Simulation summary

Calculations on the reaction CH2N* → HCN* + H* on Mo(111) with harmonic transition-state theory on RPBE//rev-vdW-DF2 yield a log10(k1/s⁻¹), forward step, T = 200 °C of 8.2, a log10(k1/s⁻¹), forward step, T = 300 °C of 9.1, a log10(k1/s⁻¹), forward step, T = 400 °C of 9.7 and a log10 kb (s⁻¹ per site, unit coverages) at 300 °C of 4.7.

Calculations on the reaction H2* + F* → HF* + H* on Ru(0001) precovered with 5.9 I per nm² (in-plane cell area 1.02 nm²) with harmonic transition-state theory on r2SCAN+rVV10//rev-vdW-DF2 (remark: the same calculation in rev-vdW-DF2 missed its lab check on clean surfaces' barriers; the barrier may be too high, as the path starts above the reactants' lowest state) yield a common logarithm of the rate constant of the forward reaction in s⁻¹ per site, at 200 °C and unit coverages of 1.4, a common logarithm of the rate constant of the forward reaction in s⁻¹ per site, at 300 °C and unit coverages of 3.3, a common logarithm of the rate constant of the forward reaction in s⁻¹ per site, at 400 °C and unit coverages of 4.6 and a log10 kb (s⁻¹ per site, unit coverages) at 300 °C of 6.1.